Zr(NEtMe)4 adsorbed on a free monolayer of WSe2, molecular adsorbate, areal density 0.66 nm⁻²; ωB97M-V//r2SCAN+rVV10 (remark: not checked against measurements); Ead (negative values indicate attraction to the surface): -1.05 eV
bare Ru(0001), C atom (bonded to H and 2 C, and to Ru of the surface; one of 2 alike) of intact adsorbed pyridine, coverage 0.99 per nm²; RPBE ΔSCF on r2SCAN+rVV10 geometries (remark: not checked against measurements); core-level C 1s binding-energy shift (relative to C bonded to H and 2 C in gaseous pyridine, 1.39 and 1.39 Å from its heavy neighbours, after adding the adsorbate-free surface's work function): -1.51 eV